Calculated properties

## NbCuO3 (space group R-3, rhombohedral)
HSE06 results
density: 5.756 g cm⁻³
average nearest-neighbor distance: 1.935 Å
unit-cell parameter a: 5.271 Å
cell parameter along the c axis: 14.70 Å
Nb-site bond length averaged over the 3 nearest neighbours: 1.894 Å

## AlSe (space group C2/m)
r²SCAN+D3(BJ) results
density: 3.359 g cm⁻³
average nearest-neighbor distance: 2.449 Å
unit-cell parameter a: 10.13 Å
lattice parameter b: 3.752 Å
conventional unit-cell parameter β: 105.8 degrees
Al-site bond length averaged over the 4 nearest neighbours: 2.484 Å

## Cd2SeS (space group P3m1, trigonal), (1+1) SL
r²SCAN results
density: 5.147 g cm⁻³
average nearest-neighbor distance: 2.574 Å
unit-cell parameter a: 4.249 Å
cell parameter along the c axis: 6.930 Å
mean nearest-neighbour (NN) distance of sulfur for a coordination number of 4: 2.566 Å
mean nearest-neighbour (NN) distance of selenium for a coordination number of 4: 2.639 Å

## nickel monoxide (NiO) (space group P42/mmc, tetragonal)
PBEsol results
density: 6.474 g cm⁻³
average nearest-neighbor distance: 1.862 Å
unit-cell parameter a: 2.781 Å
cell parameter along the c axis: 4.953 Å
Ni-site bond length averaged over the 4 nearest neighbours: 1.862 Å
lab value: NiO (bunsenite, Fm-3m): density = 6.67 g/cm³